{"compound": "CsKCaBrI3", "space_group": "Imm2", "method": "HSE06", "formation energy per atom [eV/atom]": -1.86}
{"compound": "BaCu2SiSe2Te2", "space_group": "C2", "method": "r2SCAN", "formation energy per atom [eV/atom]": -0.72}
{"compound": "NbTa2Mo5", "space_group": "I4/mmm", "method": "r2SCAN", "formation energy per atom [eV/atom]": -0.15}
{"compound": "LaScAg2F8", "space_group": "I4/mmm", "method": "BLYP", "formation energy per atom [eV/atom]": -3.34}